Computed values

We ran DFT (PBE) on Ta3Mo5B7 (space group Pmm2) and found that its mean atomic volume is 11.3 Å³ per atom. When Li<sub>10</sub>Co<sub>5</sub>I<sub>24</sub> (space group P-1, no. 2) is calculated with r2SCAN+rVV10, the theoretical density is 4.91 g/cm³, the E<sub>compound</sub> − E<sub>competing</sub> phases is 67 meV atom⁻¹ and the cohesive energy (E<sub>coh</sub>) is 2.68 eV/atom. When MgVMoO4 (space group Imma) is calculated with r2SCAN+U, the E<sub>f</sub> is -2.47 eV/atom. When Li<sub>2</sub>CoO<sub>3</sub> (space group C2/m, no. 12) is calculated with DFT (r2SCAN), the maximum local moment m<sub>max</sub> is 0.77 Bohr magnetons, the μ<sub>0M</sub> is 0.00 T and the energy of the lowest non-ferromagnetic order relative to the ferromagnetic state is -6 meV per magnetic atom. When Rb<sub>2</sub>LiInF<sub>6</sub> (space group Fm-3m, no. 225) is calculated with DFT (r2SCAN), the theoretical density is 4.59 g/cm³, the E<sub>compound</sub> − E<sub>competing</sub> phases is -24 meV atom⁻¹ and the cohesive energy (E<sub>coh</sub>) is 4.10 eV/atom. We ran DFT (r2SCAN) on CaZn<sub>2</sub>Al<sub>2</sub> (space group I4/mmm, no. 139) and found that its E<sub>f</sub> is -0.34 eV/atom. When CaLaAl<sub>2</sub> (space group Amm2, no. 38) is calculated with DFT (r2SCAN), the mean atomic volume is 29.4 Å³ per atom. When AcCl<sub>2</sub>F (space group P6<sub>3</sub>/mmc, no. 194) is calculated with DFT (r2SCAN), the theoretical density is 4.98 g/cm³, the E<sub>compound</sub> − E<sub>competing</sub> phases is 30 meV atom⁻¹ and the cohesive energy (E<sub>coh</sub>) is 5.15 eV/atom. When W2N3 (space group P63/mmc) (no spin) is calculated with DFT (r2SCAN), the theoretical E<sub>gap</sub> is 0.00 eV. When Ce<sub>3</sub>Si (space group Pm-3m, no. 221) is calculated with DFT (r2SCAN), the maximum local moment m<sub>max</sub> is 1.00 Bohr magnetons, the μ<sub>0M</sub> is 0.42 T, the spin polarization ratio at the Fermi energy (absolute value) is 25 % and the energy of the lowest non-ferromagnetic order relative to the ferromagnetic state is 28 meV per magnetic atom. When TaO<sub>2</sub>Cl (space group Cmcm, no. 63) is calculated with DFT (r2SCAN), the r2SCAN-calculated ε<sub>inf</sub> is 4.72. We ran hybrid DFT (HSE06) on BaZnO<sub>2</sub> (space group P4/mmm, no. 123) and found that its theoretical E<sub>gap</sub> is 0.44 eV. When KSbF6 (space group Ia-3) is calculated with G0W0 with spin-orbit coupling, the theoretical E<sub>gap</sub> is 10.71 eV. We ran r2SCAN+U on Cs<sub>2</sub>V<sub>2</sub>HF<sub>5</sub> (space group Ama2, no. 40) and found that its theoretical E<sub>gap</sub> is 3.40 eV. When Rb<sub>3</sub>Bi<sub>2</sub>F<sub>9</sub> (space group P-3m1, no. 164) is calculated with hybrid DFT (HSE06), the theoretical direct band gap is 5.46 eV. When corundum-type Lu<sub>2</sub>S<sub>3</sub> is calculated with DFT (PBE), the E<sub>f</sub> is -2.01 eV/atom. When Cs<sub>2</sub>BaSrI<sub>6</sub> (space group C2/m, no. 12) is calculated with r2SCAN+rVV10, the theoretical E<sub>gap</sub> is 3.98 eV. We ran the learned potential PET-MAD, at its own relaxed structure and not DFT's on Pb<sub>2</sub>PdGe<sub>2</sub>O<sub>7</sub> (space group C2/c, no. 15) and found that its volume after relaxation with a machine learning potential is 15.78 Å³ per atom, its E<sub>f</sub> (MLIP energies, MLIP-relaxed geometries) is -1.415 eV/atom and its MLIP energy above competing phases (MLIP-relaxed structures) is 58 meV atom⁻¹. We ran DFT (r2SCAN) on NaLiMg<sub>2</sub>F<sub>6</sub> (space group R3, no. 146) and found that its net magnetization is 0.00 μB/atom. When KNiCoF<sub>6</sub> (space group P2/m, no. 10) is calculated with r2SCAN+U, the mean atomic volume is 13.4 Å³ per atom. We ran hybrid DFT (HSE06) on KTaSe<sub>3</sub> (space group Cmc2<sub>1</sub>, no. 36) and found that its theoretical E<sub>gap</sub> is 0.36 eV. We ran DFT (r2SCAN) on LiLuOF<sub>2</sub> (space group Cmcm, no. 63) and found that its net magnetization is 0.00 μB/atom. When La<sub>3</sub>EuIr<sub>2</sub>Si<sub>6</sub> (space group P6/mmm, no. 191) is calculated with DFT (r2SCAN), the maximum local moment m<sub>max</sub> is 6.72 Bohr magnetons, the μ<sub>0M</sub> is 0.00 T, the spin polarization ratio at the Fermi energy (absolute value) is 0.0 % and the energy of the lowest non-ferromagnetic order relative to the ferromagnetic state is -4 meV per magnetic atom. When Ta<sub>5</sub>NiGe<sub>2</sub> (space group I4/mcm, no. 140) is calculated with DFT (r2SCAN), the E<sub>f</sub> is -0.38 eV/atom. When LaGdNiAu (space group Amm2) is calculated with DFT (r2SCAN), the elastic shear modulus is 19 GPa and the tensile modulus is 53 GPa. We ran hybrid DFT (HSE06) on NaFe(SeO<sub>4</sub>)<sub>2</sub> (space group C2/m, no. 12) and found that its redshift of the HSE06 gap E<sub>g</sub> upon FM alignment of the moments is 0.35 eV and its HSE06 energy gap of the FM spin configuration is 3.28 eV. When PdSi<sub>2</sub>Se<sub>5</sub> (space group Amm2, no. 38) is calculated with optB86b-vdW, the mean atomic volume is 25.4 Å³ per atom. When Eu<sub>3</sub>Ga<sub>8</sub> (space group Immm, no. 71) is calculated with DFT (PBE), the net magnetization is 1.90 μB/atom. When RbPtCrF<sub>6</sub> (space group F-43m, no. 216) is calculated with r2SCAN+U, the theoretical density is 5.26 g/cm³ and the E<sub>compound</sub> − E<sub>competing</sub> phases is 229 meV atom⁻¹. We ran hybrid DFT (HSE06) on BiCrO<sub>3</sub> (space group R3c, no. 161) and found that its redshift of the HSE06 gap E<sub>g</sub> upon FM alignment of the moments is 0.35 eV and its HSE06 energy gap of the FM spin configuration is 3.10 eV. We ran rev-vdW-DF2 on Rb<sub>7</sub>I<sub>5</sub> (space group R3m, no. 160) and found that its net magnetization is 0.00 μB/atom. When MnScO<sub>3</sub> (space group Cc, no. 9) is calculated with DFT (r2SCAN), the theoretical direct band gap is 0.13 eV.